Computed values

Q: What does r2SCAN give for HfTa2C2 (P63mc, #186) (nonmagnetic calculation)?
A: The mass density is 14.07 g/cm³, the cohesion energy is 8.29 eV per atom and the DOS at the Fermi level is 0.271 per eV per atom.

Q: What does r2SCAN give for CsPd2Pt4Si4 (I4/mmm, #139)?
A: The mass density is 9.62 g/cm³, the energy above the convex hull of competing phases is 68 meV per atom, the cohesion energy is 5.18 eV per atom and the DOS at the Fermi level is 0.24 per eV per atom.

Q: What does r2SCAN+U give for KNi2AlO6 (P63/m, #176)?
A: The mass density is 3.58 g/cm³ and the energy above the convex hull of competing phases is -8 meV per atom.

Q: What does r2SCAN give for TiV2O7 (Pa-3)?
A: The mass density is 2.76 g/cm³, the energy above the convex hull of competing phases is -20 meV per atom and the cohesion energy is 6.14 eV per atom.

Task: estimate the r2SCAN+U result for LiAlCr2V2O8 (Cmc21, #36).
Answer: mass density 4.46 g/cm³ and energy above the convex hull of competing phases 17 meV per atom

Q: What does LAK give for Sr32Mg16AlP31 (Cm, #8)?
A: The mass density is 3.17 g/cm³ and the energy above the convex hull of competing phases is 22 meV per atom.

Task: estimate the r2SCAN result for Ca5Ir2ICl (Aea2, #41).
Answer: mass density 4.82 g/cm³, energy above the convex hull of competing phases 44 meV per atom, cohesion energy 4.00 eV per atom and DOS at the Fermi level 0.31 per eV per atom

Task: estimate the r2SCAN result for Ti2ClF7 (C2/c).
Answer: mass density 2.75 g/cm³ and cohesion energy 5.07 eV per atom

Task: estimate the r2SCAN+rVV10 result for AcTaO4 (Pnma, #62).
Answer: mass density 9.12 g/cm³, energy above the convex hull of competing phases 15 meV per atom and cohesion energy 7.50 eV per atom

Task: estimate the r2SCAN+rVV10 result for NaSiSe2 (P2/m, #10).
Answer: mass density 3.46 g/cm³ and cohesion energy 3.58 eV per atom

Task: estimate the r2SCAN result for Cu4As7TeO24 (C2, #5).
Answer: mass density 5.78 g/cm³, energy above the convex hull of competing phases 19 meV per atom, cohesion energy 4.06 eV per atom and DOS at the Fermi level 0.21 per eV per atom

Q: What does r2SCAN+rVV10 give for LaRhO3 (Pnma)?
A: The mass density is 7.75 g/cm³ and the cohesion energy is 6.15 eV per atom.
Measurements on LaRhO3 (Pnma) find a density of 7.866 g/cm³ (perovskite, from unit-cell volume).